Within ωB97M-V/SMD//B3LYP-D4, the second transition state in the aqueous cleavage of the Ge-N bond of GeF3-NH2 (a cluster model of the oxidised surface of a nitride of Ge) by H2O2 (keeping its O-O bond) (3 further explicit waters, etchant at 1 mol/L, associative path; at this point: H transfer) is found to have a Ge-N Wiberg bond order (bond to the leaving group) of 0.85, an intrinsic atomic orbital charge on the central Ge of 1.83 e and an intrinsic atomic orbital charge on the leaving N of -0.95 e.